First-principles data

corundum-type In2O3 (R-3c), (01-12) surface
functional: r2SCAN
molecular H2 adsorption energy (DFT, r2SCAN): -0.12 eV

orthorhombic perovskite TmLaO3, (100) surface plane
functional: r2SCAN
molecular H2 adsorption energy (DFT, r2SCAN): -0.16 eV